| Compound | Space group | System | Theory | Remark | Result |
|---|---|---|---|---|---|
| chalcopyrite magnesium germanium phosphide | - | - | MACE-MPA-0 (machine-learned potential) | - | volume 22.3 Å³ per atom |
| ordered Ba₀.₅Ca₀.₅AuAg | P3̄m1 | - | r2SCAN | - | formation energy -0.57 eV per atom |
| TaNb3C2Se4 | Cm | - | HSE06+D3(BJ) | - | volume 16.2 Å³ per atom |
| KLiTe | P6₃/mmc | - | PBEsol | - | lowest optical phonon at the zone centre (negative if imaginary) 54.05 cm⁻¹; mean electronic relative permittivity 4.498; mean linear thermal expansion coefficient at 300 K 24.36 10⁻⁶/K; thermal expansion coefficient across the c axis at 300 K 21.56 10⁻⁶/K; thermal expansion coefficient along the c axis at 300 K 29.97 10⁻⁶/K; mean Grüneisen parameter at 300 K 1.022 |
| La₂AsTe | P4/mmm | - | HISS | without LO-TO splitting | highest zone-center phonon 177 cm⁻¹ |
| Sc3Rh2Ag | P4/mmm | - | r2SCAN | doubtful | density of states within about 0.2 eV of the Fermi level 0.463 states/eV per atom |
| ordered NaAl₀.₅Ga₀.₅S₂ | I4̄ | - | PBEsol | without LO-TO splitting | highest zone-center phonon 447 cm⁻¹ |
| NbIr₃ | Pm3̄m | - | r2SCAN | - | elastic constant C44 262.3 GPa; Poisson's ratio (Hill average) 0.236; longitudinal speed of sound in a polycrystal 5.809 km/s; transverse speed of sound in a polycrystal 3.413 km/s; elastic Debye temperature 458.0 K |
| KCaI₂Br | P1 | - | HSE06 | - | highest zone-centre vibration of the computed cell 196.3 cm⁻¹; energy of mixing from KCaBr3 and KCaI3 in the R-3 structure 6.480 meV/atom |
| ordered Mg₀.₂₅Cd₀.₇₅S₀.₇₅Se₀.₂₅ | P3m1 | at 4 GPa | LDA | - | lowest optical phonon at the zone centre (negative if imaginary) 26.60 cm⁻¹ |
| ordered MgS₀.₅Se₀.₅ | P4̄m2 | - | GW (G0W0 from PBE) | - | computed band gap 4.31 eV |
| B₂GaAl₂N₅ | I4̄m2 | - | PBEsol | - | bulk modulus 249 GPa |